* amorphous In-Ga-Zn-O (In:Ga:Zn = 2:2:1), Ga atom (neighbours O at 1.85, 1.87, 1.87 and 1.88 Å; nearest metal In at 3.17 Å; 3.57 Å from the defect) at interstitial H (charge +1; as a hydroxyl; nearest metals Ga at 2.3 Å, Ga at 2.3 Å, Zn at 2.4 Å, Zn at 2.5 Å and In at 2.6 Å): LAK ΔSCF on r2SCAN geometries (remark: not checked against measurements; a learned potential made the glass; includes a lasting rearrangement of the glass; without the cell's charged background, about 0.2 eV higher per unit of positive charge) core-level Ga 2p binding-energy shift (relative to its element's mean in the defect-free film) 0.45 eV
* Si, substitutional C impurity neighboring an interstitial Cl atom, charge -1, Cs but nearly C3v symmetry, local vibrational mode: the 2nd highest of 3: PBEsol at r2SCAN's lattice harmonic wavenumber (64-site cell, one k-point) 690 cm-1
* gas-phase insertion Pt(CH3)3Cp + SiH2 → Pt(SiH2CH3)(CH3)2Cp: ωB97M-V//ωB97X-D3(BJ) Eckart tunneling factor at the highest transition state (100 °C) 1, Eckart tunneling factor at the highest transition state (200 °C) 1, Eckart tunneling factor at the highest transition state (300 °C) 1, Eckart tunneling factor at the highest transition state (400 °C) 1
* the gas-phase dissociative ionization e⁻ + MgCl(OSiMe3) → Mg(OSiMe3) + Cl⁺ + 2 e⁻: r2SCAN-D4//ωB97X-D3(BJ) (remark: not checked against measurements) thermochemical threshold energy at 0 K 17.75 eV
* amorphous Ga-Zn oxide (Ga:Zn = 1:5), O atom (neighbours Ga at 1.82 Å (which has 3 O), Zn at 1.91 Å (4 O), Zn at 1.92 Å (4 O); 2.76 Å from the defect) at an O vacancy (charge +1; the missing O was bonded to 2 Ga and 1 Zn; nearest metals Ga at 1.8 Å, Ga at 2.0 Å, Zn at 2.6 Å, Zn at 3.0 Å and Zn at 3.4 Å): HSE06 on r2SCAN geometries (remark: a learned potential made the glass; this form is never the stable one in HSE06) net s spin on the atom (in its PAW sphere) 0.007 electrons, net p spin on the atom (in its PAW sphere) 0.068 electrons
* dissociative electron capture by gaseous GaH₃(C₂H₄) to give GaH₂(C₂H₄)⁻ and atomic hydrogen: B2GP-PLYP-D3(BJ)//ωB97X-D3(BJ) (remark: not checked against measurements) thermochemical threshold energy at 0 K 1.72 eV
* O(2×2)/Ru(0001) surface with hcp-site O at 1/4 ML coverage, surface Ru atom (bonded to 9 Ru, and to O of the adsorbate; 1.2 Å below the adsorbate-free surface's top heavy atom) beside intact adsorbed Si(OEt)4, 0.99 nm⁻² coverage: r2SCAN on r2SCAN+rVV10 geometries Bader charge of Ru (ground state) 0.11 e, Bader charge of Ru (with the core hole, counting its charge) -0.17 e
* antipolar orthorhombic (Pbca) ZrO2 with Al on 12.5% of the cation sites and F on 6.25% of the anion sites, stress-free, one quasi-random Zr28Al4O60F4 cell: r2SCAN+rVV10 (remark: not checked against measurements) calculated band gap (counting any defect levels) 4.2 eV
* non-crystalline Al₂O₃ layer over a non-crystalline InGaZn₄O₇ underlayer, Al atom (bonded to 5 O at 1.80 to 2.10 Å; 4.1 Å from the defect's centre; 3.1 Å into the amorphous Al2O3 from the interface) at an O vacancy with added 2 H (charge +4; 0.3 Å into the amorphous InGaZn4O7 from the interface) in a stack: HSE (remark: one small model of the interface; includes a wider rearrangement of the stack; atoms move off their sites; the passivant doesn't stay bonded at the defect) intrinsic-atomic-orbital (IAO) charge of Al (ground state) 1.33 e
* amorphous HfO₂ surface bearing 6.7 OH groups per nm², reaction C3H9OSi* + H* → C3H10OSi at a full inhibitor layer of (dimethylamino)trimethylsilane (bound by SiMe3(NMe2) + H* → SiC3H9* + C2H7N; 2.5 per nm²), 1.19 nm² surface unit cell: ωB97M-V//r2SCAN+rVV10 (remark: r2SCAN+rVV10 missed its lab check on layers' densities and losses; one patch of a glass that a learned potential made) activation barrier 0.88 eV, reaction energy (to the adsorbed products) 0.82 eV, reaction energy (to the separated products) 2.36 eV, desorption energy of the gaseous product 1.54 eV
* the reaction Al(EtCp)* → Al* + (EtCp)* on Al/Ir-terminated IrAl(110): RPBE//rev-vdW-DF2 (remark: this method puts whole depositions too far uphill) reaction energy (each species adsorbed separately) 1.16 eV
* ferroelectric Pca2_1 ZrO₂(001) film sandwiched between Ag(111) electrodes under short-circuit conditions, tFE = 8 cation layers, Ag (fcc) strained to the FE, abrupt interfaces, single domain, P referenced to Fm-3m fluorite: HSE06 band edges on the r2SCAN+rVV10 line-up (remark: this method missed its lab check; the electrode is strained by up to 5.3%) electron barrier (interface that the polarization points away from) 2.40 eV, electron barrier (interface that the polarization points toward) 2.32 eV, hole barrier (interface that the polarization points away from) 3.21 eV, hole barrier (interface that the polarization points toward) 3.29 eV
* appearance of Cl⁺ from gaseous MoF₄Cl₂ under electron impact (co-products: MoF₄Cl + 2 e⁻): CCSD(T)//ωB97X-D3(BJ) (remark: not checked against measurements; some of this molecule's thresholds have a large triples correction) thermochemical threshold energy at 0 K 14.67 eV
* C–Mn pair (neutral atoms, isolated), lowest electronic state found, relative to the separated-atom limit: scalar-relativistic r2SCAN (remark: not checked against measurements) interaction energy (0.1 Å apart) 10764.3 eV, interaction energy (0.125 Å apart) 7519.2 eV, interaction energy (0.15 Å apart) 5497.7 eV, interaction energy (0.2 Å apart) 3169.8 eV, interaction energy (0.25 Å apart) 1957.0 eV, interaction energy (0.3 Å apart) 1281.2 eV
* amorphous SiO2 with 4.1 F per nm², reaction RuO4 → RuO4* (with its Ru=O added across a bond of the surface's Si, which opens), 1.45 nm² cell: ωB97M-V//r2SCAN+rVV10 (remark: r2SCAN+rVV10 missed its lab check on barriers; a higher saddle may lie on the way; an unconfirmed saddle; its electronic state is in doubt; one patch of a glass that a learned potential made; the slab has a lower form) activation barrier (from the adsorbed state) 1.19 eV, transition-state energy (relative to the separated reactants) 0.69 eV
* OSG (SiCOH) with one methyl group per Si atom (modeled as Si₂₂C₂₂O₃₃H₆₆), reaction Si-O + H2 → Si-H + H-O of one molecule with one Si-O bond, single site chosen for a low-energy transition state: bond length 1.63 Å, Si under attack with 3 O and 1 C neighbors, departing O with 2 Si neighbors and a bond angle of 132°: rev-vdW-DF2 on r2SCAN+rVV10 geometries (remark: the same calculation in r2SCAN+rVV10 missed its lab check on reaction energies; the glass is a bond-switching model) reaction energy (from the free gas and the empty glass, negative if favourable) 1.22 eV
* clean tungsten (110) surface, reaction HfCp(NMe2)3 → C11H22HfN3* + H* (by C-H scission; HfCp(NMe2)3 = (cyclopentadienyl)tris(dimethylamido)hafnium), supercell area 1.13 nm², p_gas = 10 Pa: transition-state theory on rev-vdW-DF2//r2SCAN+rVV10 (remark: this method missed its lab check on sticking probabilities; assumes that the H is carried off; crowded by its periodic images; the adsorbed molecule has a nearly broken bond) log10 of the net rate per site in s⁻¹, ignoring competing reactions (150 °C) 1.2, log10 of the net rate per site in s⁻¹, ignoring competing reactions (250 °C) 3.0, log10 of the net rate per site in s⁻¹, ignoring competing reactions (350 °C) 3.8, log10 of the net rate per site in s⁻¹, ignoring competing reactions (450 °C) 4.0
* second transition state in the aqueous cleavage of the Ge-Ge bond of Ge(GeH3)(SiH3)(OH)-GeH3 (a cluster model of SiGe) by HF2⁻, 3 further explicit waters, etchant at 1 mol/L, direct path with no adduct; at this point: Ge-F forms and 3 H transfers: B3LYP-D4/C-PCM Ge-Ge distance (bond to the leaving group) 4.499 Å, magnitude of the imaginary frequency 580 cm-1, Ge-F distance (forming bond) 2.279 Å, angle between the forming bond and the bond to the leaving group 94 degrees
* amorphous form of InGaZnO₄, O atom (bonded to 3 In; 2.53 Å from the defect) at an O vacancy holding one H (charge +1; as H on metal; the missing O was bonded to 3 In and 1 Ga; nearest metals In at 1.9 Å, In at 2.1 Å, Ga at 2.4 Å, In at 2.4 Å and Ga at 3.3 Å): r²SCAN (remark: such values missed their lab check; a learned potential made the glass; includes a lasting rearrangement of the glass) quadrupole coupling C_Q of ¹⁷O 5.74 MHz, field-gradient asymmetry η 0.05
* AlAs, B dopant on an As site: HSE zero phonon line (electron capture at charge -1) 1.28 eV, relaxation energy (electron capture at charge -1) 0.32 eV, mean phonon energy (electron capture at charge -1) 45 meV, lower bound on the Huang Rhys factor (electron capture at charge -1) 7.0, classical barrier to nonradiative capture (electron capture at charge -1) 0.73 eV, emission peak if radiative (electron capture at charge -1) 0.96 eV
* rutile TiO₂ with 1 Ti replaced by Ge in a supercell of 8 formula units, film orientation: (001), biaxial strain: +2%, SG: C2/m: DFT-LDA (remark: not checked against measurements) strain energy relative to the stress-free cell 27.7 meV per formula unit, mean in-plane stress (positive if tensile) 7.0 GPa
* 4H-SiC (space group P6₃mc) in which Ga replaces 6.25% of the C atoms (3.0×10²¹ cm⁻³), charge-neutral periodic doping, hexagonal site bonded to 4 silicon atoms, cell fixed to the undoped r2SCAN lattice, dopant site symmetry 3m, no spin-orbit interaction: HSE06 on r2SCAN geometries (remark: not checked against measurements; another form is close in energy, and other methods may prefer it; one dopant per cell can't show mixed charge states) number of free carriers per dopant in the host's bands 0.00
* O vacancy near the interface of a SiO₂ layer on the polar faces of GaN, 1.4 Å deep in a-SiO₂ on N-face GaN (0001̄), interface 2, 2 Si neighbours: HSE (remark: one site in one model; includes a wider rearrangement of the stack; not converged with the cell's size; this method missed its lab check) transition level above valence band of GaN (+2/0) 2.50 eV, transition level below conduction band of GaN (+2/0) 0.71 eV, transition level above valence band of amorphous SiO2 (+2/0) 3.54 eV, transition level below conduction band of amorphous SiO2 (+2/0) 3.93 eV
* H-Ge(100) surface (2×1, 1 H on each dimer atom), etch step (*Ge)2(*GeH)GeH + HCl(g) → (*Ge)2(*GeH)GeCl + H2(g) (HCl replacing H), 1.28 nm² supercell: rev-vdW-DF2//r2SCAN+rVV10 (remark: not checked against measurements) adsorption energy before reaction (negative if bound) -0.21 eV, reaction energy (from the separated reactants to the separated products) -0.74 eV, reaction energy (from the separated reactants to the adsorbed products, before desorption) -0.80 eV, desorption energy of the gaseous product 0.06 eV
* amorphous Al₂O₃ surface bearing 7.2 OH groups per nm², reaction [C5H5N]* + MoO2Cl2 → [C5H5N]·MoO2Cl2 at a full inhibitor layer of pyridine (bound by pyridine → pyridine*; 0.9 per nm²), 1.11 nm² surface unit cell: r2SCAN+rVV10 (remark: one patch of a glass that a learned potential made; the slab has a lower form) Bader charge of the reacting Al atom at the transition state 2.60 e, Bader charge of the reacting N atom at the transition state -1.36 e, Bader charge of the reacting Mo atom at the transition state 2.49 e
* gaseous HfCl3(NC4H8), name: trichloro(pyrrolidino)hafnium: binary-encounter-Bethe (BEB) theory on Hartree-Fock orbitals with an ωB97M-V threshold (remark: not checked against measurements; Hartree-Fock's electronic state may differ from DFT's) total electron-impact ionization cross section at 10 eV 0.151 Å², total electron-impact ionization cross section at 12 eV 0.456 Å², total electron-impact ionization cross section at 15 eV 2.47 Å², total electron-impact ionization cross section at 20 eV 7.99 Å², total electron-impact ionization cross section at 30 eV 15.8 Å², total electron-impact ionization cross section at 50 eV 22.3 Å²
* reaction Ir(MeCp)(chd)* → Ir(chd)* + (MeCp)* on Ir(111) precovered with 5.0 O per nm², 1.61 nm² cell, chd: 1,3-cyclohexadiene: rev-vdW-DF2 (remark: this method missed its lab check on clean surfaces' barriers; the barrier may be too high, as the path starts above the reactants' lowest state; the clean surface's value is doubtful; DFT didn't follow the whole path; it binds differently on the clean surface) energy of the transition state less that on the clean surface, both relative to the gas 0.27 eV
* Ni on W's site in free-standing monolayer 2H-WSe2: HSE (remark: such values missed their lab check) transition level above valence band (+1/0) 0.21 eV, transition level below conduction band (+1/0) 1.86 eV, transition level relative to the vacuum level (+1/0) -5.26 eV, transition level above valence band (0/-1) 1.18 eV, transition level below conduction band (0/-1) 0.90 eV, transition level relative to the vacuum level (0/-1) -4.30 eV
* cubic Y₂O₃, interstitial Ru atom: DD-RSH-CAM (remark: a lower state may be missing; less sure for a partly filled d or f shell; the host's gap may be too wide; this method missed its lab check) transition level above valence band (0/-2) 6.16 eV, transition level below conduction band (0/-2) 0.92 eV
* Cd-doped polar orthorhombic Hf₀.₅Zr₀.₅O₂ (Pca2₁) with Cd on 6.25% of cation sites and charge-compensating vacancies on 3.12% of O sites, cell relaxed to zero stress, single Hf₁₅Zr₁₅Cd₂O₆₂ SQS, lowest-energy polarization inversion path found with no imposed uniformity, 32 f.u.: r2SCAN+rVV10 volume per cation site (at the transition state) 33.50 Å³, calculated band gap (at the transition state) 3.6 eV
* otherwise hydrogen-terminated Ge(001) 2x1 surface, reaction Si2H6(g) → SiH3* + SiH3* (dissociative adsorption; SiH3 goes to the Ge atom and SiH3 to the Si atom) at the two atoms of one dimer (bare Ge and bare Si), surface cell area 2.56 nm²: transition-state theory on HSE06-D3(BJ)//r2SCAN+rVV10 with a ωB97M-V cluster correction (remark: r2SCAN+rVV10 missed its lab check on barriers) log10 of the rate of crossing the barrier in s⁻¹ (from the gas at 1 Torr, per free site, 300 °C) -1.4, log10 of the rate of crossing the barrier in s⁻¹ (from the gas at 1 Torr, per free site, 400 °C) -0.9, log10 of the rate of crossing the barrier in s⁻¹ (from the gas at 1 Torr, per free site, 500 °C) -0.5, log10 of the rate constant of crossing the barrier in s⁻¹ (from the adsorbed state, 300 °C) 4.0, log10 of the rate constant of crossing the barrier in s⁻¹ (from the adsorbed state, 400 °C) 5.2, log10 of the rate constant of crossing the barrier in s⁻¹ (from the adsorbed state, 500 °C) 6.1
* 4H-SiC, interstitial Ar atom: DD-RSH-CAM (remark: the carriers may be the host's own; a lower state may be missing; a charge may not be stable; this method missed its lab check on levels) emission width at 300 K (hole capture at charge 0) 0.58 eV